Calculated properties

formula	symmetry	case	theory	remark	enthalpy relative to the P3221 structure [meV/atom]
monoclinic Se	C2/m, No. 12	external pressure of 1 GPa	DFT-LDA	doubtful: it includes the strain energy of another functional's geometry	64.63